First-principles data

[DFT (r2SCAN)] NbVRu2 in P4/mmm, neutral Nb vacancy, 32-atom cell: N(E) within ~0.4 eV of EF = 0.888 states/eV per atom
[vdW-DF3-opt1] Pd5Al3 in #193, neutral native Al interstitial, 32-atom supercell (remark: doubtful: the average over energy may be far from the value at the Fermi level itself, and can even change the other way): N(E) within ~0.4 eV of EF = 0.293 states/eV per atom
[PBEsol+D4] NaCl-type neptunium monosulfide, (001) facet, 5.4 Å slab: E_surf = 1.52 J/m^2
[r2SCAN+rVV10] RuPt2Ni2Al5 in #99, neutral vacancy on the Pt sublattice (next to 8 Al, 1 Ni, 4 Pt and 1 Ru), 40 atoms per supercell, pure elements as reference: formation energy = 1.98 eV